Computed values

hafnium tantalum silicide (Hf<sub>2</sub>TaSi<sub>2</sub>) (P4/mbm), wavelength: 633, thickness: 10
functional: PBEsol
color coordinate b*: 2
CIELAB chroma: 2
total solar absorptance of a smooth, flat surface: 46 %
T<sub>vis</sub> (daylight, 10 nm thick film): 26 %
width of the spectral range with hyperbolic behavior: 0.00 eV
reflectance difference between polarizations at 633 nm: 8 points

Y-Au-Zn compound YAuZn (Pnma), wavelength: 633, thickness: 10
functional: PBEsol
color coordinate b*: 8
CIELAB chroma: 10
total solar absorptance of a smooth, flat surface: 35 %
T<sub>vis</sub> (daylight, 10 nm thick film): 38 %
width of the spectral range with hyperbolic behavior: 0.00 eV
reflectance difference between polarizations at 633 nm: 8 points

LiZnIn (P-6m2), wavelength: 300, thickness: 10
functional: PBEsol
color coordinate b*: -6
CIELAB chroma: 6
total solar absorptance of a smooth, flat surface: 26 %
T<sub>vis</sub> (daylight, 10 nm thick film): 13 %
width of the spectral range with hyperbolic behavior: 0.00 eV
reflectance difference between polarizations at 300 nm: 16 points

cesium niobium selenide (CsNb<sub>9</sub>Se<sub>18</sub>) (P-3m1), wavelength: 555, thickness: 200
functional: r2SCAN
color coordinate b*: 17
CIELAB chroma: 18
total solar absorptance of a smooth, flat surface: 68 %
T<sub>vis</sub> (daylight, 200 nm thick film): 0.0 %
width of the spectral range with hyperbolic behavior: 0.00 eV
reflectance difference between polarizations at 555 nm: 15 points

potassium strontium tantalum oxide (KSrTa<sub>2</sub>O<sub>6</sub>) (P4/mmm), wavelength: 633, thickness: 10
functional: PBE
color coordinate b*: -26
CIELAB chroma: 26
total solar absorptance of a smooth, flat surface: 53 %
visible light transmittance of a 10 nm thick film: 98 %
width of the spectral range with hyperbolic behavior: 0.00 eV

Li-Hg-Al compound Li<sub>2</sub>HgAl (P4/mmm), wavelength: 350, thickness: 10
functional: PBEsol
color coordinate b*: -2
CIELAB chroma: 3
total solar absorptance of a smooth, flat surface: 19 %
T<sub>vis</sub> (daylight, 10 nm thick film): 17 %
width of the spectral range with hyperbolic behavior: 0.00 eV
reflectance difference between polarizations at 350 nm: 2 points

Hf<sub>2</sub>SnC MAX phase, wavelength: 800, thickness: 10
functional: PBEsol
color coordinate b*: -1
CIELAB chroma: 1
total solar absorptance of a smooth, flat surface: 46 %
T<sub>vis</sub> (daylight, 10 nm thick film): 25 %
width of the spectral range with hyperbolic behavior: 0.00 eV
reflectance difference between polarizations at 800 nm: 13 points

Li-Mg-In compound LiMgIn (I4mm), wavelength: 800, thickness: 10
functional: PBEsol
color coordinate b*: -3
CIELAB chroma: 5
total solar absorptance of a smooth, flat surface: 24 %
T<sub>vis</sub> (daylight, 10 nm thick film): 12 %
width of the spectral range with hyperbolic behavior: 0.31 eV
reflectance difference between polarizations at 800 nm: 14 points

scandium tantalum aluminum carbide (ScTa<sub>2</sub>AlC<sub>2</sub>) (P6<sub>3</sub>/mmc), wavelength: 633, thickness: 10
functional: PBEsol
color coordinate b*: 7
CIELAB chroma: 7
total solar absorptance of a smooth, flat surface: 49 %
T<sub>vis</sub> (daylight, 10 nm thick film): 25 %
width of the spectral range with hyperbolic behavior: 0.00 eV
reflectance difference between polarizations at 633 nm: 0 points

molybdenum silicide (MoSi) (P4/nmm), wavelength: 633, thickness: 10
functional: PBEsol
color coordinate b*: 4
CIELAB chroma: 4
total solar absorptance of a smooth, flat surface: 45 %
T<sub>vis</sub> (daylight, 10 nm thick film): 17 %
width of the spectral range with hyperbolic behavior: 0.00 eV
reflectance difference between polarizations at 633 nm: 16 points

lithium copper silicide (LiCu<sub>2</sub>Si<sub>2</sub>) (I4/mmm), wavelength: 800, thickness: 10
functional: PBEsol
color coordinate b*: 16
CIELAB chroma: 16
total solar absorptance of a smooth, flat surface: 33 %
T<sub>vis</sub> (daylight, 10 nm thick film): 45 %
width of the spectral range with hyperbolic behavior: 0.00 eV
reflectance difference between polarizations at 800 nm: 5 points

Ti3O4 (I4/mmm), wavelength: 633, thickness: 10
functional: r2SCAN
color coordinate b*: 8
CIELAB chroma: 8
total solar absorptance of a smooth, flat surface: 19 %
visible light transmittance of a 10 nm thick film: 59 %
width of the spectral range with hyperbolic behavior: 0.59 eV

calcium aluminum boride (Ca<sub>3</sub>Al<sub>8</sub>B<sub>12</sub>) (P4/mmm), wavelength: 555, thickness: 10
functional: PBEsol
color coordinate b*: 5
CIELAB chroma: 6
total solar absorptance of a smooth, flat surface: 33 %
T<sub>vis</sub> (daylight, 10 nm thick film): 18 %
width of the spectral range with hyperbolic behavior: 0.20 eV
reflectance difference between polarizations at 555 nm: 4 points

SrIr2As2 (I4/mmm), wavelength: 633, thickness: 10
functional: r2SCAN
color coordinate b*: 3
CIELAB chroma: 6
total solar absorptance of a smooth, flat surface: 53 %
T<sub>vis</sub> (daylight, 10 nm thick film): 36 %
width of the spectral range with hyperbolic behavior: 0.00 eV
reflectance difference between polarizations at 633 nm: 1 points

In13N3 (R3m), wavelength: 633, thickness: 10
functional: r2SCAN+rVV10
color coordinate b*: 3
CIELAB chroma: 3
total solar absorptance of a smooth, flat surface: 18 %
T<sub>vis</sub> (daylight, 10 nm thick film): 21 %
width of the spectral range with hyperbolic behavior: 0.30 eV
reflectance difference between polarizations at 633 nm: 7 points

HfP (P63/mmc), wavelength: 633, thickness: 10
functional: r2SCAN
color coordinate b*: 3
CIELAB chroma: 4
total solar absorptance of a smooth, flat surface: 49 %
T<sub>vis</sub> (daylight, 10 nm thick film): 36 %
width of the spectral range with hyperbolic behavior: 0.00 eV
reflectance difference between polarizations at 633 nm: 4 points

Th<sub>2</sub>SiP (R-3m), wavelength: 633, thickness: 10
functional: PBEsol
color coordinate b*: -1
CIELAB chroma: 2
total solar absorptance of a smooth, flat surface: 54 %
T<sub>vis</sub> (daylight, 10 nm thick film): 30 %
width of the spectral range with hyperbolic behavior: 0.00 eV
reflectance difference between polarizations at 633 nm: 6 points

Ca-Pb compound Ca<sub>2</sub>Pb (P6<sub>3</sub>/mmc), wavelength: 300, thickness: 10
functional: r2SCAN
color coordinate b*: 6
CIELAB chroma: 8
total solar absorptance of a smooth, flat surface: 50 %
T<sub>vis</sub> (daylight, 10 nm thick film): 14 %
width of the spectral range with hyperbolic behavior: 0.00 eV
reflectance difference between polarizations at 300 nm: 6 points

lithium tin antimonide (LiSnSb) (F-43m), wavelength: 210, thickness: 10
functional: r2SCAN
color coordinate b*: 1
CIELAB chroma: 1
total solar absorptance of a smooth, flat surface: 13 %
visible light transmittance of a 10 nm thick film: 20 %
width of the spectral range with hyperbolic behavior: 0.00 eV

barium niobium oxide (Ba<sub>2</sub>NbO<sub>4</sub>) (I4/mmm), wavelength: 633, thickness: 10
functional: PBEsol
color coordinate b*: -12
CIELAB chroma: 13
total solar absorptance of a smooth, flat surface: 68 %
T<sub>vis</sub> (daylight, 10 nm thick film): 95 %
width of the spectral range with hyperbolic behavior: 0.41 eV
reflectance difference between polarizations at 633 nm: 10 points

indium molybdenum sulfide (In<sub>2</sub>MoS<sub>2</sub>) (P-6m2), wavelength: 633, thickness: 10
functional: r2SCAN+rVV10
color coordinate b*: 1
CIELAB chroma: 6
total solar absorptance of a smooth, flat surface: 32 %
T<sub>vis</sub> (daylight, 10 nm thick film): 34 %
width of the spectral range with hyperbolic behavior: 0.11 eV
reflectance difference between polarizations at 633 nm: 1 points

Ca-Au compound CaAu<sub>5</sub> (P6/mmm), wavelength: 633, thickness: 10
functional: PBEsol
color coordinate b*: 4
CIELAB chroma: 4
total solar absorptance of a smooth, flat surface: 33 %
T<sub>vis</sub> (daylight, 10 nm thick film): 35 %
width of the spectral range with hyperbolic behavior: 0.00 eV
reflectance difference between polarizations at 633 nm: 3 points

lanthanum scandium bismuth antimonide (La<sub>3</sub>ScBi<sub>2</sub>Sb<sub>3</sub>) (P6<sub>3</sub>/mcm), wavelength: 633, thickness: 10
functional: r2SCAN+rVV10
color coordinate b*: 1
CIELAB chroma: 1
total solar absorptance of a smooth, flat surface: 50 %
T<sub>vis</sub> (daylight, 10 nm thick film): 23 %
width of the spectral range with hyperbolic behavior: 0.02 eV
reflectance difference between polarizations at 633 nm: 2 points

nickel gallium aluminum silicide (Ni<sub>3</sub>GaAl<sub>3</sub>Si<sub>2</sub>) (I-4m2), wavelength: 633, thickness: 10
functional: PBE
color coordinate b*: -21
CIELAB chroma: 21
total solar absorptance of a smooth, flat surface: 33 %
visible light transmittance of a 10 nm thick film: 43 %
width of the spectral range with hyperbolic behavior: 0.00 eV

Sn<sub>5</sub>Sb<sub>4</sub>Te<sub>3</sub> (P3m1), wavelength: 633, thickness: 10
functional: r2SCAN
color coordinate b*: -1
CIELAB chroma: 2
total solar absorptance of a smooth, flat surface: 23 %
T<sub>vis</sub> (daylight, 10 nm thick film): 12 %
width of the spectral range with hyperbolic behavior: 0.00 eV
reflectance difference between polarizations at 633 nm: 1 points

LiMgCdIn (F-43m), wavelength: 250, thickness: 10
functional: PBEsol
color coordinate b*: 12
CIELAB chroma: 13
total solar absorptance of a smooth, flat surface: 16 %
T<sub>vis</sub> (daylight, 10 nm thick film): 31 %
width of the spectral range with hyperbolic behavior: 0.00 eV
reflectance difference between polarizations at 250 nm: 0 points

tugarinovite (MoO<sub>2</sub>), wavelength: 633, thickness: 200
functional: PBEsol
color coordinate b*: 9
CIELAB chroma: 19
total solar absorptance of a smooth, flat surface: 56 %
T<sub>vis</sub> (daylight, 200 nm thick film): 1 %
width of the spectral range with hyperbolic behavior: 0.00 eV
reflectance difference between polarizations at 633 nm: 23 points

KZr3C2O2 (R-3m), wavelength: 633, thickness: 10
functional: r2SCAN
color coordinate b*: 23
CIELAB chroma: 24
total solar absorptance of a smooth, flat surface: 59 %
T<sub>vis</sub> (daylight, 10 nm thick film): 53 %
width of the spectral range with hyperbolic behavior: 1.02 eV
reflectance difference between polarizations at 633 nm: 15 points

lithium strontium bismuth telluride (LiSrBiTe) (I4/mmm), wavelength: 633, thickness: 10
functional: PBE
color coordinate b*: -7
CIELAB chroma: 18
total solar absorptance of a smooth, flat surface: 50 %
T<sub>vis</sub> (daylight, 10 nm thick film): 73 %
width of the spectral range with hyperbolic behavior: 1.60 eV
reflectance difference between polarizations at 633 nm: 11 points

thallium palladium telluride (TlPd<sub>2</sub>Te<sub>2</sub>) (I4/mmm), wavelength: 633, thickness: 10
functional: PBE
color coordinate b*: -13
CIELAB chroma: 13
total solar absorptance of a smooth, flat surface: 47 %
visible light transmittance of a 10 nm thick film: 41 %
width of the spectral range with hyperbolic behavior: 0.00 eV